Calculated properties

| Crystal | Space group | Theory | Remark | Excess enthalpy over a mechanical mixture of I41/a LuVO4 and I41/a LuNbO4 [meV/atom] |
|---|---|---|---|---|
| tetragonal Lu2NbVO8 (lutetium niobium vanadium oxide) | I-4, no. 82 | PET-OMAD-S (machine-learned potential) | doubtful: the cell and its end members may not have kept one structure | -0.080 |